Calculated properties

| Formula | Symmetry | Method | Average volume per atom [A^3/atom] |
|---|---|---|---|
| ZrTa₂C | Cmmm, #65 | SG4 | 15.9 |